Calculated properties

Compound & Symmetry & Case & Functional & Remark & Result \\
\hline
orthorhombic In2GaAlSbAs3 & #25 & ε_[010] = +1%, uniaxial & PET-OMAD-S (machine-learned potential) & - & E_strain 0.578 meV per atom; applied uniaxial stress (σ > 0 for tension) 0.702 GPa \\
monoclinic Fe2PtNi & #10 & biaxially strained by +1.5% in the (001) plane, cell otherwise fixed & GGA-PBE & doubtful & E_strain 7.699 meV per atom \\
orthorhombic ordered PtGe0.5Si0.5 & #31 & under +2.4% shear between [001] and [100] & PET-OMAD-S (machine-learned potential) & - & E_strain 2.377 meV per atom; shear stress component 2.081 GPa \\
BeGeS3 & R3m & -0.8% biaxial strain in the (0001) plane & LDA & - & E_strain 1.816 meV per atom; mean biaxial stress (tension positive) -2.118 GPa \\
Ga4AlP2As3 & R3m & -2.25% biaxial strain in the (0001) plane & PBE+D4 & - & E_strain 12.29 meV per atom; mean biaxial stress (tension positive) -4.235 GPa \\
Ag2H2OSe & Pm & +3% shear strain between [010] and [100] & GGA-PBEsol & - & E_strain 0.149 meV per atom; shear stress component 0.119 GPa \\
double perovskite Ba2MgWO6 & - & under biaxial strain of +0.8% in the (001) plane & optB88-vdW & - & E_strain 1.212 meV per atom; mean biaxial stress (tension positive) 1.766 GPa \\
hexagonal ordered Si0.5Ge0.5 & #186 & under biaxial strain of -4.5% in the (0001) plane & r²SCAN & - & E_strain 62.90 meV per atom; mean biaxial stress (tension positive) -11.29 GPa \\